rhombohedral B2 Hf1 O6 Pb1 in R-3, No. 148, temperature: 300, mass of: Pb, mass: 87.6
functional: Boltzmann equation in the hybrid HSE06, with Pb's mass set to 87.6
HSE06 Boltzmann-transport mean phonon thermal conductivity at 300 K with mass substitution on one element: 2.44 W m-1 K-1
lattice thermal conductivity along the most conductive direction at 300 K from the Boltzmann transport equation (HSE06, atomic mass of one element changed): 2.80 W m-1 K-1
lowest directional κL at 300 K from the HSE06 phonon Boltzmann transport equation with one element's mass modified: 1.73 W m-1 K-1
κph along the most conductive direction divided by κph along the least conductive at 300 K (Peierls–Boltzmann equation, HSE06, one element's mass artificially changed): 1.62
HSE06-BTE mean phonon thermal conductivity κph at 300 K with no isotope disorder and the mass of one element substituted: 2.50 W m-1 K-1
HSE06-BTE average phonon linewidth normalized by frequency at 300 K with mass substitution on one element: 3.76 %

hexagonal B1 Ca3 O3 P1 in P6₃/mmc, No. 194, temperature: 300, mass of: Ca, mass: 87.6
functional: Boltzmann equation in the hybrid HSE06, with Ca's mass set to 87.6
HSE06 Boltzmann-transport mean phonon thermal conductivity at 300 K with mass substitution on one element: 2.39 W m-1 K-1
lattice thermal conductivity along the most conductive direction at 300 K from the Boltzmann transport equation (HSE06, atomic mass of one element changed): 2.73 W m-1 K-1
lowest directional κL at 300 K from the HSE06 phonon Boltzmann transport equation with one element's mass modified: 2.22 W m-1 K-1
κph along the most conductive direction divided by κph along the least conductive at 300 K (Peierls–Boltzmann equation, HSE06, one element's mass artificially changed): 1.23
HSE06-BTE mean phonon thermal conductivity κph at 300 K with no isotope disorder and the mass of one element substituted: 2.45 W m-1 K-1
HSE06-BTE average phonon linewidth normalized by frequency at 300 K with mass substitution on one element: 3.67 %

Na2MgSnS4 in I-4, temperature: 300, mass of: Mg, mass: 112.0
functional: Boltzmann equation in the hybrid HSE06, with Mg's mass set to 112
HSE06 Boltzmann-transport mean phonon thermal conductivity at 300 K with mass substitution on one element: 2.31 W m-1 K-1
lattice thermal conductivity along the most conductive direction at 300 K from the Boltzmann transport equation (HSE06, atomic mass of one element changed): 2.35 W m-1 K-1
lowest directional κL at 300 K from the HSE06 phonon Boltzmann transport equation with one element's mass modified: 2.24 W m-1 K-1
κph along the most conductive direction divided by κph along the least conductive at 300 K (Peierls–Boltzmann equation, HSE06, one element's mass artificially changed): 1.05
HSE06-BTE mean phonon thermal conductivity κph at 300 K with no isotope disorder and the mass of one element substituted: 2.33 W m-1 K-1
HSE06-BTE average phonon linewidth normalized by frequency at 300 K with mass substitution on one element: 3.37 %

delafossite CuInO2 in R-3m, temperature: 300, mass of: Cu, mass: 300.0
functional: Boltzmann equation in the hybrid HSE06, with Cu's mass set to 300
HSE06 Boltzmann-transport mean phonon thermal conductivity at 300 K with mass substitution on one element: 26.18 W m-1 K-1
lattice thermal conductivity along the most conductive direction at 300 K from the Boltzmann transport equation (HSE06, atomic mass of one element changed): 36.65 W m-1 K-1
lowest directional κL at 300 K from the HSE06 phonon Boltzmann transport equation with one element's mass modified: 20.94 W m-1 K-1
κph along the most conductive direction divided by κph along the least conductive at 300 K (Peierls–Boltzmann equation, HSE06, one element's mass artificially changed): 1.75
HSE06-BTE mean phonon thermal conductivity κph at 300 K with no isotope disorder and the mass of one element substituted: 28.01 W m-1 K-1
HSE06-BTE average phonon linewidth normalized by frequency at 300 K with mass substitution on one element: 1.06 %

orthorhombic rubidium gadolinium copper sulfide (RbGd₂CuS₄) in Cmcm, No. 63, temperature: 300, mass of: Cu, mass: 127.1
functional: Boltzmann equation in the hybrid HSE06, with Cu's mass set to 127.1
remark: without scattering by spins
HSE06 Boltzmann-transport mean phonon thermal conductivity at 300 K with mass substitution on one element: 2.43 W m-1 K-1
lattice thermal conductivity along the most conductive direction at 300 K from the Boltzmann transport equation (HSE06, atomic mass of one element changed): 3.38 W m-1 K-1
lowest directional κL at 300 K from the HSE06 phonon Boltzmann transport equation with one element's mass modified: 1.79 W m-1 K-1
κph along the most conductive direction divided by κph along the least conductive at 300 K (Peierls–Boltzmann equation, HSE06, one element's mass artificially changed): 1.89
HSE06-BTE mean phonon thermal conductivity κph at 300 K with no isotope disorder and the mass of one element substituted: 2.45 W m-1 K-1
κ_lat(300 K) along the a axis from the BTE with HSE06 force constants and mass substitution on one element: 3.38 W m-1 K-1

AgZn2AlS4 in I-42m, temperature: 300, mass of: Zn, mass: 200.6
functional: Boltzmann equation in the hybrid HSE06, with Zn's mass set to 200.6
HSE06 Boltzmann-transport mean phonon thermal conductivity at 300 K with mass substitution on one element: 5.13 W m-1 K-1
lattice thermal conductivity along the most conductive direction at 300 K from the Boltzmann transport equation (HSE06, atomic mass of one element changed): 5.54 W m-1 K-1
lowest directional κL at 300 K from the HSE06 phonon Boltzmann transport equation with one element's mass modified: 4.31 W m-1 K-1
κph along the most conductive direction divided by κph along the least conductive at 300 K (Peierls–Boltzmann equation, HSE06, one element's mass artificially changed): 1.29
HSE06-BTE mean phonon thermal conductivity κph at 300 K with no isotope disorder and the mass of one element substituted: 5.28 W m-1 K-1
HSE06-BTE average phonon linewidth normalized by frequency at 300 K with mass substitution on one element: 1.94 %

tetragonal P4 Si1 Sn1 Zn2 in I-4, No. 82, temperature: 300, mass of: Si, mass: 72.6
functional: Boltzmann equation in the hybrid HSE06, with Si's mass set to 72.6
HSE06 Boltzmann-transport mean phonon thermal conductivity at 300 K with mass substitution on one element: 32.57 W m-1 K-1
lattice thermal conductivity along the most conductive direction at 300 K from the Boltzmann transport equation (HSE06, atomic mass of one element changed): 33.02 W m-1 K-1
lowest directional κL at 300 K from the HSE06 phonon Boltzmann transport equation with one element's mass modified: 31.68 W m-1 K-1
κph along the most conductive direction divided by κph along the least conductive at 300 K (Peierls–Boltzmann equation, HSE06, one element's mass artificially changed): 1.04
HSE06-BTE mean phonon thermal conductivity κph at 300 K with no isotope disorder and the mass of one element substituted: 34.69 W m-1 K-1
HSE06-BTE average phonon linewidth normalized by frequency at 300 K with mass substitution on one element: 0.80 %

orthorhombic strontium gadolinium oxide (SrGd₂O₄) in Pnma, No. 62, temperature: 300, mass of: Sr, mass: 137.3
functional: Boltzmann equation in the hybrid HSE06, with Sr's mass set to 137.3
remark: without scattering by spins
HSE06 Boltzmann-transport mean phonon thermal conductivity at 300 K with mass substitution on one element: 2.40 W m-1 K-1
lattice thermal conductivity along the most conductive direction at 300 K from the Boltzmann transport equation (HSE06, atomic mass of one element changed): 3.85 W m-1 K-1
lowest directional κL at 300 K from the HSE06 phonon Boltzmann transport equation with one element's mass modified: 1.60 W m-1 K-1
κph along the most conductive direction divided by κph along the least conductive at 300 K (Peierls–Boltzmann equation, HSE06, one element's mass artificially changed): 2.41
HSE06-BTE mean phonon thermal conductivity κph at 300 K with no isotope disorder and the mass of one element substituted: 2.41 W m-1 K-1
κ_lat(300 K) along the a axis from the BTE with HSE06 force constants and mass substitution on one element: 1.74 W m-1 K-1